CCCC(CF2)O adsorbed on Al/Cu-terminated θ-CuAl2(101) by optB88-vdW//rev-vdW-DF2 (remark: the same calculation in rev-vdW-DF2 missed its lab check; the surface itself rearranges) → formation energy w.r.t. CH4(g) + H2O(g) + HF(g) + H2(g) 9.05 eV
oxygen vacancy in amorphous gallium–tin–zinc oxide (Ga:Sn:Zn atomic ratio 1:2:4), mean over 4 sites with 1 Ga + 1 Sn + 2 Zn around the O site, Fermi level at the conduction band minimum, against ½O2 by HSE06 (remark: a learned potential made the glass; not checked against measurements) → ΔE_f (charge +2) 3.06 eV
F on O's site in amorphous In-Ga-Zn oxide (In:Ga:Zn = 1:1:2), at an O site originally bonded to Ga at 1.82 Å, Zn at 1.96 Å, Zn at 1.97 Å, Fermi level at the conduction band minimum, against ½F2 and ½O2 by HSE06 (relaxed in HSE06) (remark: a learned potential made the glass; not checked against measurements; one site in one model; includes a lasting rearrangement of the glass) → ΔE_f (charge -1) 1.10 eV
adsorbed cyclic CH2CH2CH2CHCHCH on the Ti5Si3(0001) surface exposing both Si and Ti by r2SCAN+rVV10//rev-vdW-DF2 (remark: the same calculation in rev-vdW-DF2 missed its lab check; run without spin, with rev-vdW-DF2's change with spin added; the program warned about an electronic state) → energy of formation from CH4(g) and H2(g) 4.42 eV
oxygen vacancy (V_O) close to the interface between amorphous ZrO2 and amorphous Al2O3, interface 1, depth 0.0 Å into a-Al2O3, CN(Al) = 2, CN(Zr) = 1, Fermi energy at the a-ZrO2 VBM, molecular O2 as reference by r2SCAN (remark: one site in one model; a lower structure may be missing; not checked against measurements) → ΔE_f, charge state +2 -1.38 eV
molecule of N2 occupying an interstice in an amorphous oxide of Ga and Zn in the atomic ratio 1:2, next to a void, where at charge 0 it settles as molecular N2, one N forming a 2.42 Å bond to Zn and the other lacking metal bonds, Fermi level at the bottom of the conduction band, N2 gas as the reference state by HISS (remark: a learned potential made the glass; not checked against measurements; without dispersion; one site in one model) → ΔE_f (charge 0) 0.91 eV
N_O near the SiO2/Al0.25Ga0.75N polar-face interfaces, 1.3 Å into the amorphous SiO2 from interface 1, the metal face, (0001), of Al0.25Ga0.75N against SiO2, at a site bonded to 1 Ga + 2 Si, Fermi level at the VBM of Al0.25Ga0.75N, against N2 molecules and O2 molecules by HISS (remark: one site in one model; not checked against measurements) → ΔE_f, charge state +1 3.97 eV, ΔE_f, charge state 0 4.44 eV, ΔE_f, charge state -1 6.55 eV
near-interfacial O vacancy in the Al2O3/GaAs(001) heterostructure (As-terminated substrate), 2.5 Å into the amorphous Al2O3 from interface 1, the upper As-terminated (001) face of GaAs against Al2O3, at a site bonded to 3 Al, Fermi level at the VBM of GaAs, against O2 molecules by r2SCAN (remark: one site in one model; not checked against measurements) → ΔE_f, charge state +1 7.51 eV, ΔE_f, charge state 0 6.70 eV